Task: estimate the r2SCAN result for Ho3CuGeS7 (P6_3, hexagonal).
Answer: vibrational frequency with the highest IR intensity 241 cm⁻¹, I_IR of the strongest band 1576 km/mol, total infrared absorption intensity 4364 km/mol and maximum polar LO phonon wavenumber 435 cm⁻¹

Task: estimate the r²SCAN+U and HSE06 result for Lu2Mn2O7 (Fd-3m, cubic).
Answer: vibrational frequency with the highest IR intensity 447 cm⁻¹, I_IR of the strongest band 6396 km/mol, total infrared absorption intensity 12135 km/mol and maximum polar LO phonon wavenumber 719 cm⁻¹

Q: What does r2SCAN give for Ca2AlVO6 (C2/m, monoclinic)?
A: The vibrational frequency with the highest IR intensity is 293 cm⁻¹, the I_IR of the strongest band is 3548 km/mol, the total infrared absorption intensity is 15617 km/mol and the maximum polar LO phonon wavenumber is 805 cm⁻¹.

Task: estimate the r2SCAN result for Cu2O (Fd-3m, cubic).
Answer: vibrational frequency with the highest IR intensity 691 cm⁻¹, I_IR of the strongest band 173 km/mol, total infrared absorption intensity 175 km/mol and maximum polar LO phonon wavenumber 699 cm⁻¹

Task: estimate the r²SCAN+rVV10 and r²SCAN result for W3Te4Se2 (P3m1).
Answer: vibrational frequency with the highest IR intensity 202 cm⁻¹, I_IR of the strongest band 200 km/mol, total infrared absorption intensity 285 km/mol and maximum polar LO phonon wavenumber 293 cm⁻¹

Task: estimate the r2SCAN result for Ba3Y4O9 (R32, rhombohedral).
Answer: vibrational frequency with the highest IR intensity 436 cm⁻¹, I_IR of the strongest band 3106 km/mol, total infrared absorption intensity 13202 km/mol and maximum polar LO phonon wavenumber 664 cm⁻¹

Task: estimate the r2SCAN result for KBiO2 (C2/c, monoclinic).
Answer: vibrational frequency with the highest IR intensity 228 cm⁻¹, I_IR of the strongest band 1092 km/mol, total infrared absorption intensity 2348 km/mol and maximum polar LO phonon wavenumber 591 cm⁻¹

Q: What does r2SCAN give for Zn4B6O12S (I-43m, cubic)?
A: The vibrational frequency with the highest IR intensity is 882 cm⁻¹, the I_IR of the strongest band is 12794 km/mol, the total infrared absorption intensity is 20296 km/mol and the maximum polar LO phonon wavenumber is 1150 cm⁻¹.

Q: What does r2SCAN give for LiV3O8 (P2_1/m, monoclinic)?
A: The vibrational frequency with the highest IR intensity is 465 cm⁻¹, the I_IR of the strongest band is 3227 km/mol, the total infrared absorption intensity is 16998 km/mol and the maximum polar LO phonon wavenumber is 1065 cm⁻¹.

Task: estimate the r²SCAN+rVV10 and r²SCAN result for Ca4BiSbO (I4mm, tetragonal).
Answer: vibrational frequency with the highest IR intensity 339 cm⁻¹, I_IR of the strongest band 1667 km/mol, total infrared absorption intensity 3813 km/mol and maximum polar LO phonon wavenumber 385 cm⁻¹

Task: estimate the r2SCAN result for Sr2CdWO6 (P21/c).
Answer: vibrational frequency with the highest IR intensity 578 cm⁻¹, I_IR of the strongest band 1347 km/mol, total infrared absorption intensity 10400 km/mol and maximum polar LO phonon wavenumber 729 cm⁻¹

Q: What does r²SCAN+rVV10 and r²SCAN give for C12H10CdN2O4 (I4_122, tetragonal)?
A: The vibrational frequency with the highest IR intensity is 1604 cm⁻¹, the I_IR of the strongest band is 1575 km/mol, the total infrared absorption intensity is 6637 km/mol and the maximum polar LO phonon wavenumber is 3178 cm⁻¹.